DFT results

| compound | symmetry | system | functional | result |
|---|---|---|---|---|
| In3GaP2As2 | Cm | +1.6% biaxial strain in the (010) plane, other dimensions held | PBE | energy relative to the unstrained cell 5.460 meV/atom; mean in-plane stress, positive in tension 2.042 GPa |
| Mn2FePtNi12 | #47 | -1% biaxial strain in the (010) plane | PBEsol | longest distance from Fe to its first shell of neighbours 2.485 Å; strain normal to the (010) plane 1.141 % |
| ordered InSb0.2As0.8 | #119 | - | PBEsol | energy of formation -0.16 eV per atom |
| Mn2Co3Pt | Cmmm | - | SevenNet-0 (machine-learned potential) | lowest optical phonon at the zone centre (negative if imaginary) -50.06 cm⁻¹ |